crystal  space group  theory  volume [Å³/atom]
AlGaS4Sr  Fddd  r2SCAN meta-GGA  23.6
HfSi26C27  F-43m  r2SCANh  10.5
Al3VZr2  R-3m  r2SCAN meta-GGA  17.9
MgPt5Sb  P4/mmm  r2SCAN meta-GGA  16.9